At the HSE level, trirutile-type magnesium tantalate (+1.6% axial strain along [110] at fixed cross-section) shows a mean nearest-neighbour (NN) spacing of 1.990 angstrom, a min. Mg–1NN distance of 2.083 angstrom and a longest Mg–X distance (X = first-shell neighbor) of 2.140 angstrom.
At the r2SCAN+SOC level, Zr5Ir [Cmmm] (on the lattice of Nb5Ir) shows a computed energy gap of 0.00 eV.
According to DD-r2SCANH, Al2InTe3 [C2/m] has a computed minimum direct band gap of 2.438 eV.
At the r²SCAN level, Lu2N [R-3m] (in the unit cell of Sc2N) shows a frequency of the lowest Γ-point optical mode (negative values denote imaginary frequencies) of 119.8 cm^-1, a phonon-limited in-plane resistivity ρab at 300 K of 18.25 uOhm cm, a phonon resistivity ρph parallel to c at T = 300 K of 47.67 uOhm cm, an electron-phonon coupling constant λ of 0.368 and a mean free path of electrons at 300 K of 5.973 nm.